When V2W in I4/mmm is calculated with RPA@r²SCAN, the ΔHf is -0.02 eV/atom.
When spinel magnesium indium selenide is calculated with SCAN (remark: doubtful: it includes the strain energy of another functional's geometry), the ΔHf is -0.85 eV/atom.
We ran HSE06 on hexagonal Ca₂Hg₂SiGe in P-6m2, no. 187 and found that its ΔHf is -0.43 eV/atom.
We ran r2SCAN on tetragonal Mg₂LaZn₄ in I4/mmm, no. 139 and found that its ΔHf is -0.25 eV/atom.
When ScHfRuCu in F-43m is calculated with MACE-MPA-0 (machine-learned potential), the ΔHf is -0.45 eV/atom.
We ran PBEsol on orthorhombic Ag₃VS₂Se₂ in Cmm2, no. 35 and found that its ΔHf is -0.35 eV/atom.
We ran PBEsol on rhombohedral CsTlI₂ in R3m, no. 160 and found that its ΔHf is -1.20 eV/atom.
When orthorhombic VO₂At in Cmcm, no. 63 is calculated with PBEsol (remark: doubtful: it includes the strain energy of another functional's geometry), the ΔHf is -1.81 eV/atom.
When ScHfS in P4/nmm is calculated with WC (remark: doubtful: it includes the strain energy of another functional's geometry), the ΔHf is -1.29 eV/atom.
When cubic NiPtAl₂ in Fm-3m, no. 225 is calculated with PET-OMat-S (machine-learned potential), the ΔHf is -0.81 eV/atom.
When trigonal Cr₂MoRh₉ in P-3m1, no. 164 is calculated with WC (remark: doubtful: it includes the strain energy of another functional's geometry), the ΔHf is -0.15 eV/atom.
When RuPtCuAl in F-43m is calculated with r2SCAN, the ΔHf is -0.44 eV/atom.
We ran LDA on orthorhombic Cu₂Ag in Cmcm, no. 63 and found that its ΔHf is 0.09 eV/atom.
We ran LDA on Mg2LiGaS4 in I-42m and found that its ΔHf is -1.35 eV/atom.
When monoclinic Pb₂CdSn₃S₆ in C2/m, no. 12 is calculated with HSE06, the ΔHf is -0.47 eV/atom.
When rhombohedral NaSr₂InBr₆ in R3, no. 146 is calculated with PBEsol+D3 (remark: doubtful: it includes the strain energy of another functional's geometry), the ΔHf is -1.91 eV/atom.
When orthorhombic KNO₂ (potassium nitrite) in Amm2, no. 38 is calculated with LAK, the ΔHf is -1.02 eV/atom. In experiments on KNO2 (phase not stated), the formation enthalpy is -88.5 kcal/mol (298 K).
We ran HSE06 on orthorhombic Hf₂TaAlC₄ in Pmmm, no. 47 and found that its ΔHf is -0.58 eV/atom.
We ran r²SCAN+D3(BJ)-ATM on tetragonal LuScZnIn in I4/mmm, no. 139 and found that its ΔHf is -0.48 eV/atom.
When orthorhombic Cd₄MnSe₂Te₃ in Imm2, no. 44 is calculated with r2SCAN (remark: not the ground state), the ΔHf is -0.64 eV/atom.
We ran PBEsol on tetragonal Li₂RaSnSe₄ in I-42m, no. 121 and found that its ΔHf is -1.14 eV/atom.
When monoclinic HfZr₂Se₃Te₃ in Cm, no. 8 is calculated with LDA (remark: doubtful: it includes the strain energy of another functional's geometry), the ΔHf is -1.11 eV/atom.
We ran HSE06 on cubic WMnRuAl in F-43m, no. 216 and found that its ΔHf is -0.06 eV/atom.
When WIrO4 in Cmmm is calculated with mBEEF, the ΔHf is -1.41 eV/atom.